Calculations on ZnSbInS4 in Imma with DFT (PBEsol) yield a volume per atom of 22.2 Å³/atom.

Calculations on Ag4Cu2Ga in I4/mmm with PET-OMat-S (machine-learned potential) yield a lowest zone-center optical phonon frequency (negative if imaginary) of -50.26 cm-1.